Calculated properties

Q: What does HSE06 on r2SCAN geometries give for a Ga atom (bonded to 4 O; to 5 O without the defect; 2.51 Å from the defect) at interstitial H (charge -1; as a hydroxyl; nearest metals Zn at 2.4 Å, Ga at 2.5 Å, Ga at 2.5 Å, In at 2.7 Å and Zn at 3.2 Å) in amorphous InGaZnO4 (remark: such values missed their lab check; a learned potential made the glass; metals trap two of the electrons, and in HSE06 such forms are almost never as stable as charge +1; includes a lasting rearrangement of the glass)?
A: The quadrupole coupling C_Q of ⁷¹Ga is 8.3 MHz.